Calculated properties

According to r²SCAN, rubidium hexafluorozirconate (No. 225) has a density of 3.65 g/cm3 and a crystal binding energy relative to isolated atoms of 5.01 eV atom⁻¹.
At the HSE level, MgS (P-6m2) shows a theoretical lowest direct bandgap of 4.25 eV.
According to GGA-PBE, NaAu3Si2 (P6/mmm) has a density of 9.17 g/cm3, a decomposition energy (negative if stable) of 160 meV/atom, a crystal binding energy relative to isolated atoms of 3.30 eV atom⁻¹ and a density of states at the Fermi level of 0.40 per eV per atom.
At the r2SCAN+rVV10 level, K₂PdBi₂ (No. 63) shows a density of 6.00 g/cm3, a decomposition energy (negative if stable) of -10 meV/atom and a crystal binding energy relative to isolated atoms of 2.73 eV atom⁻¹.